(100) K2MgH4 surface in I4/mmm, 10.0 Å film by HSE06 hybrid DFT → theoretical smallest valence-to-conduction band gap at the same k-point 3.401 eV
W2SeTe3 in Pmc21 by DFT-LDA → theoretical band gap Eg 0.82 eV